Calculated properties

Q: What does hybrid DFT (HSE06) give for an O vacancy near the interface of Al2O3 on cation-terminated In0.5Ga0.5As(001) (3.3 Å into the amorphous Al2O3 from interface 2, the lower cation-terminated (001) face of In0.5Ga0.5As against Al2O3, at a site bonded to 3 Al) (remark: one site in one model; shallow levels aren't counted; a nearby site is lower; a lower state of another sort isn't counted; a lower structure may be missing)?
A: The charge state stable throughout the band gap of In0.5Ga0.5As is 2 e.